Calculated properties

With DFT-r2SCAN, we obtain for $\mathrm{Zr_{Ta}}$ (15-fold site) in rhombohedral Ir$_6$Ta$_7$ (space group #166) (substitution level 1/28) a density of states within about 0.4 eV of the Fermi energy of 0.790 states/eV per atom.
With DFT-r2SCAN, we obtain for $\mathrm{V_{Ca}}$[0] (9-fold site) in hexagonal Bi$_3$Ca$_5$O$_{12}$ (space group #189) (40-atom host supercell) a density of states within about 0.4 eV of the Fermi energy of 0.004 states/eV per atom.
With r2SCAN+D3(BJ)-ATM, we obtain for $\mathrm{O_{i}}$[0] in tetragonal ZrY$_2$N$_3$ (space group #139) (30-atom host supercell) a density of states within about 0.4 eV of the Fermi energy of 0.134 states/eV per atom.
With HISS, we obtain for $\mathrm{Be_{Ir}}$ in hexagonal Ir$_3$Mo (space group #194) (substitution level 1/18) a density of states within about 0.4 eV of the Fermi energy of 0.437 states/eV per atom.
Calculations on $\mathrm{Mg_{Rh}}$[0] (14-fold site) in rhombohedral Rh$_4$Zr$_3$Mg (space group #166) (32-atom host supercell) with DFT-PBEsol yield a density of states within about 0.4 eV of the Fermi energy of 0.740 states/eV per atom.
Calculations on $\mathrm{V_{Ge}}$[0] (site 3 of 6) in rhombohedral SnGe$_3$ (space group #160) (32-atom host supercell) with DFT (LDA) yield a density of states within about 0.4 eV of the Fermi energy of 0.154 states/eV per atom.
With r2SCAN+SOC, we obtain for $\mathrm{Au_{Ru}}$ (site 4 of 4) in orthorhombic Rh$_2$Ru$_4$NbTa (space group #25) (substitution level 1/16) a density of states within about 0.4 eV of the Fermi energy of 0.839 states/eV per atom.
Calculations on $\mathrm{V_{O}}$[0] in orthorhombic In$_3$Ca$_7$O$_2$ (space group #65) (24-atom host supercell) with TM (remark: doubtful: the average over energy may be far from the value at the Fermi level itself, and can even change the other way) yield a density of states within about 0.4 eV of the Fermi energy of 0.423 states/eV per atom.
Calculations on Au2CuSn4 (space group C2/m) with SG4 yield a density of states within about 0.4 eV of the Fermi energy of 0.373 states/eV per atom.
With DFT-r2SCAN, we obtain for tetragonal Pd$_2$Mo (space group #139) a density of states within about 0.4 eV of the Fermi energy of 0.716 states/eV per atom.
With HSEsol, we obtain for $\mathrm{Zr_{Ta}}$ in cubic W$_7$Ta (space group #200) (substitution level 1/8) (remark: doubtful) a density of states within about 0.4 eV of the Fermi energy of 0.408 states/eV per atom.
Calculations on $\mathrm{Ti_{Hf}}$ (3-fold site) in hexagonal Hf$_4$SeS (space group #187) (substitution level 1/16) with DFT-r2SCAN yield a density of states within about 0.4 eV of the Fermi energy of 0.470 states/eV per atom.